Crystal  Case  Theory  Remark  Result
the reaction MoO(C6H6)* → Mo(C6H6)* + O* on Mo(110)  -  optB88-vdW//rev-vdW-DF2  this method puts whole depositions too far uphill  Δ_rE for separately adsorbed species -0.20 eV
MoO(NH3)* dissociation to MoO(NH2)* and H* on the Mo/N termination of β-Mo2N(001)  -  RPBE//rev-vdW-DF2  this method puts whole depositions too far uphill  Δ_rE for separately adsorbed species -0.99 eV
surface reaction SiClI2(a) → SiClI(a) + I(a) on the Si termination of TiSi(210) (unit cell axes b < c < a)  -  r2SCAN+rVV10//rev-vdW-DF2  not checked against measurements  Δ_rE for separately adsorbed species -0.09 eV
elementary step Al(Me-AMD)I* → Al(Me-AMD)* + I* over the Al–Rh-terminated (110) surface of RhAl  Me-amd: N,N'-dimethylacetamidinate  rev-vdW-DF2  this method puts whole depositions too far uphill; a pose with a barely broken bond is lower  Δ_rE for separately adsorbed species -0.38 eV
clean Si(001) 2×1  reaction GeH4(g) → GeH3* + H* (dissociative adsorption; GeH3 goes to the Si atom and H to the As atom) at the two atoms of one dimer (bare Si and bare As), 2.36 nm² cell  HSE06-D3(BJ)//r2SCAN+rVV10  not checked against measurements; its electronic state is in doubt; other bonds change too; the product isn't quite the equation's  reaction energy ΔE, separated reactants → product 0.08 eV
W (110), bare  reaction HfCp(NMe2)3 → C11H22HfN3* + H* (by C-H scission; HfCp(NMe2)3 = (cyclopentadienyl)tris(dimethylamido)hafnium) at a full inhibitor layer of CF3COOH (bound by CF3COOH → C2OF3* + O* + ½ H2; 3.4 per nm²), 1.48 nm² cell  rev-vdW-DF2//r2SCAN+rVV10  not checked against measurements; a product has no bond to the surface, and might desorb  ΔE, separated reactants → adsorbed products -1.73 eV
a-Al2O3 slab with 7.2 surface OH per nm²  reaction O-H* + Mo(NtBu)2(NMe2)2 → O-Mo(NtBu)2(NMe2)* + HNMe2 (Mo(NtBu)2(NMe2)2 = bis(tert-butylimido)bis(dimethylamido)molybdenum) at a full inhibitor layer of bis(dimethylamino)dimethylsilane (bound by SiMe2(NMe2)2 + H* → SiC4H12N* + C2H7N; 1.8 per nm²), 1.11 nm² cell  r2SCAN+rVV10  not checked against measurements; one patch of a glass that a learned potential made; the separated products may be too high; the slab has a lower form  reaction energy to the fully separated products, referenced to the separated reactants 0.29 eV
native oxide of molybdenum, modeled as amorphous MoO3 with 4.1 OH per nm²  reaction OH* + H2 → H* + H2O, 1.46 nm² cell  ωB97M-V//r2SCAN+rVV10  not checked against measurements; one patch of a glass that a learned potential made; other bonds change too  reaction energy to the fully separated products, referenced to the separated reactants 2.00 eV; energy cost of desorbing the volatile by-product 0.88 eV
surface step Al(Me-amd)(CH3)* → Al(CH3)* + Me-amd* on the Al/Ni-terminated NiAl(110) surface  Me-amd: N,N'-dimethylacetamidinate  optB88-vdW//rev-vdW-DF2  this method puts whole depositions too far uphill  Δ_rE for separately adsorbed species 0.41 eV
elementary step TiBr4* + SiH3* → TiBr3* + SiH3Br* on Si-terminated C54-TiSi2(111)  -  RPBE//rev-vdW-DF2  this method puts whole depositions too far uphill; a pose with a barely broken bond is lower  Δ_rE for separately adsorbed species 0.03 eV
the reaction CH2CNH* → CH2CN* + H* on Si-terminated TaSi2(10-12)  -  RPBE//rev-vdW-DF2  not checked against measurements  Δ_rE for separately adsorbed species 0.24 eV
Si(100)-(2×1):Cl with one Cl per dimer atom  reaction Cl* + B2H6 → H* + B2H5Cl, 1.18 nm² cell  r2SCAN+rVV10  not checked against measurements  ΔE, separated reactants → adsorbed products 0.03 eV; reaction energy to the fully separated products, referenced to the separated reactants 0.27 eV; energy cost of desorbing the volatile by-product 0.24 eV